Within TPSS, a neutral vacancy on the barium sublattice (V_Ba) (4-fold site) in Ba2Ta2O7 (Imma, orthorhombic) (44-atom simulation cell, with respect to the elemental phases) (remark: doubtful: it includes the strain energy of another functional's geometry) is found to have a formation energy of 8.39 eV.
A neutral aluminum-on-titanium antisite (Al_Ti) in TiAlC2 (R-3m, rhombohedral) (28-atom simulation cell, with respect to the elemental phases) was studied in GGA-PBE, where its formation energy equals 2.58 eV.
Within WC, a neutral vacancy on the silicon sublattice (V_Si) (site 1 of 9) in Si3C (P3m1, trigonal) (36-atom simulation cell, C-rich chemical potentials) (remark: doubtful: it includes the strain energy of another functional's geometry) is found to have a formation energy of -0.51 eV.
A neutral gallium-on-arsenic antisite (Ga_As) (next to 2 Ga and 2 In) in In2GaAs3 (Cm, monoclinic) (30-atom supercell at -1% equibiaxial strain parallel to (001), pure elements as reservoirs) was studied in LDA (remark: doubtful: it includes the strain energy of another functional's geometry), where its formation energy equals 1.57 eV.
A neutral vacancy on the nitrogen sublattice (V_N) in titanium mononitride (TiN) (32-atom simulation cell, N-rich chemical potentials) was studied in r²SCAN, where its formation energy equals 3.20 eV.
Within MS2, a neutral Si-on-Ni antisite in CoNi3Si8 (Pm-3m) (24-atom cell, from the pure elements) (remark: doubtful: it includes the strain energy of another functional's geometry) is found to have a formation energy of 3.52 eV.
A neutral vacancy on the zirconium sublattice (V_Zr) in ZrPtSSe3 (P3m1, trigonal) (24-atom simulation cell, with respect to the elemental phases) was studied in PET-OMat-S (machine-learned potential) (remark: doubtful: it includes the strain energy of another functional's geometry), where its formation energy equals 6.38 eV.
Within r²SCAN, a neutral vacancy on the carbon sublattice (V_C) (next to 1 Nb and 5 Ta) in Ta3NbC4 (I4/mmm, tetragonal) (32-atom simulation cell, with respect to the elemental phases) (remark: doubtful) is found to have a formation energy of 0.79 eV.
A neutral vacancy on the magnesium sublattice (V_Mg) in magnesium cyanamide (MgCN2) (R-3m, rhombohedral) (32-atom simulation cell, with respect to the elemental phases) was studied in r²SCAN, where its formation energy equals 7.33 eV.
Within SevenNet-l3i5 (machine-learned potential), the neutral copper interstitial (Cu_i) in platinum monosulfide (PtS) (P42/mmc, tetragonal) (Pt-rich chemical potentials, 32 atoms per supercell, biaxial ε∥ = -1% in (001)) is found to have a formation energy of 0.64 eV.
A neutral vacancy on the gallium sublattice (V_Ga) (site 4 of 4) in Ga6SbBi5 (Pmm2, orthorhombic) (24-atom simulation cell, with respect to the elemental phases) was studied in r²SCAN, where its formation energy equals 1.27 eV.
A neutral vacancy on the boron sublattice (V_B) (site 1 of 2) in Mg2AlB6 (P6/mmm, hexagonal) (36-atom simulation cell, with respect to the elemental phases) was studied in GGA-PBEsol, where its formation energy equals 2.60 eV.
Within r²SCAN+D3(BJ)+SOC, a neutral Se-on-S antisite (site 2 of 2) in Cu2In2S3Se (C2) (32-atom cell, from the pure elements) (remark: doubtful: it includes the strain energy of another functional's geometry) is found to have a formation energy of 0.35 eV.
A neutral Li interstitial in Ga3AlAs4 (Pm) (32-atom cell, from the pure elements) was studied in SevenNet-0+D3(BJ) (machine-learned potential), where its formation energy equals -0.75 eV.
Within r²SCAN+D3(BJ)-ATM, a neutral H interstitial in Ba2BiTaO6 (Pm) (30-atom cell, from the pure elements) (remark: doubtful: it includes the strain energy of another functional's geometry) is found to have a formation energy of 1.39 eV.
Within r²SCAN, a neutral vacancy on the titanium sublattice (V_Ti) in hexagonal titanium diboride (24-atom simulation cell, B-rich chemical potentials) is found to have a formation energy of 2.22 eV.